Calculated properties

Q: What does HSE06-D3(BJ)//r²SCAN+rVV10 with a CCSD(T) cluster correction give for the etch step (*Si)(*SiH)SiF2 + HF(g) + NH3(g) → (*Si)SiF3 + *SiH2 + NH3(g) (HF breaking the Si-Si chain bond, with NH3 as the proton's relay; once the site has reacted with 1 HF) on Si(110) with a monolayer of H (one on each outermost Si atom) (in-plane cell area of 1.25 nm²) (remark: r2SCAN+rVV10 missed its lab check on barriers)?
A: The activation barrier (from an intermediate) is 0.82 eV, the transition-state energy (relative to the separated reactants) is 0.15 eV, the reverse barrier (from the adsorbed products) is 1.28 eV and the overall barrier (largest rise from any state to a later one, desorption included) is 0.96 eV.